Computed values

With PBEsol, we obtain for the (001) FeB-type titanium monosilicide surface (space group Pnma, #62) (9.9 Å thick film) an electronic DOS in a window of about ±0.2 eV centered on the Fermi energy of 0.842 states/eV per atom. With PBEsol, we obtain for the (100) surface of TaNbN2 (space group Imm2) (5.9 Å film) an electronic DOS in a window of about ±0.2 eV centered on the Fermi energy of 0.620 states/eV per atom.